Computed values

SnSi5 [Imm2] by DFT-PBEsol → formation energy 0.07 eV/atom